Compound, Symmetry, Functional, Result
Ni3Pa, "R-3m, No. 166", r2SCAN, mean formation energy of a set of vacancies 1.18 eV
kesterite Cu2Se4SiZn, -, r2SCAN+rVV10, atomic volume 21 Å³ per atom
B2Rh5Sc2Si, "P4/mbm, No. 127", r2SCAN, formation energy -1.0 eV per atom
Be2MgSe3, "Cc, No. 9", r2SCAN+rVV10, formation energy -1.1 eV per atom